clean Si(100)-p(2×2) buckled-dimer surface after addition of 10.2 F atoms per nm², recoil ejection of F from the surface, momentum imparted along the outward normal to the topmost atom, F, held to the surface by 1 F-Si bond, 1.18 nm² surface cell at 0 K / r2SCAN molecular dynamics (remark: not checked against measurements) / outward kinetic energy of escaped fluorine (estimated, 6.874 eV recoil) 0.20 eV / outward kinetic energy of escaped fluorine (estimated, 8.321 eV recoil) 1.92 eV
alpha-cristobalite SiO2 (101) (fluorine coverage: 4.9 atoms/nm²), recoil ejection of F from the surface, kick 25° from the outward normal at a random open azimuth to the F atom, which has 1 F-Si bond to the surface and is outermost, 1.63 nm² cell at 0 K / r2SCAN molecular dynamics (remark: not checked against measurements) / outward kinetic energy of escaped fluorine (estimated, 8.116 eV recoil) 0.03 eV / outward kinetic energy of escaped fluorine (estimated, 11.24 eV recoil) 3.05 eV
initially bare TiN(100), then modified (N replaced by 3 F: 1.4 per nm²), recoil ejection of F from the surface, momentum imparted along the outward normal to the topmost atom, F, held to the surface by 1 F-Ti bond, 0.71 nm² surface cell at 0 K / r2SCAN molecular dynamics (remark: not checked against measurements; the fragment may still share charge with the slab where its flight was stopped) / outward kinetic energy of escaped fluorine (estimated, 6.491 eV recoil) 0.23 eV
fluorinated monoclinic HfO2(001), with 7.6 bridging F per nm², recoil ejection of F from the surface, kick 25° from the outward normal at a random open azimuth to the F atom, which has 2 F-Hf bonds to the surface and is outermost, 1.06 nm² cell at 0 K / r2SCAN molecular dynamics (remark: not checked against measurements) / outward kinetic energy of escaped fluorine (estimated, 10.27 eV recoil) 0.66 eV / outward kinetic energy of escaped fluorine (estimated, 11.66 eV recoil) 1.84 eV